First-principles data

Compound; Symmetry; Method; Remark; Volume [Å³/atom]
UFeS3; No. 63; HSE; doubtful: it relaxed to a cell whose proportions differ from the given one's by over 8%; 20